{"formula": "LaRhPb", "sg": "P-62m", "xc": "r2SCAN meta-GGA", "magnetic moment [μB per atom]": 0.0}
{"formula": "Cs3NiO5Si", "sg": "No. 4", "xc": "r2SCAN+U", "remark": "the magnetic order is undecided", "magnetic moment [μB per atom]": 0.1}
{"formula": "BaCo2O5Sr", "sg": "No. 127", "xc": "r2SCAN+U", "magnetic moment [μB per atom]": 0.0}
{"formula": "Br3ClSe", "sg": "No. 217", "xc": "r2SCAN+D4", "magnetic moment [μB per atom]": 0.0}